Computed values

TlTaS3 (Pnma, orthorhombic) by r2SCAN → magnetic moment 0.00 μB/atom